| compound | space group | functional | density [g/cm³] | energy above competing phases [meV/atom] | states at Fermi level [per eV per atom] |
|---|---|---|---|---|---|
| tetragonal HoNi2Si2 | No. 139 | r²SCAN | 7.70 | -57 | 0.60 |